Zn diffusion in fcc Cu (bulk)
functional: RPBE
remark: the same calculation in r2SCAN missed its lab check
Zn–V pair migration energy (Cu sites): 0.70 eV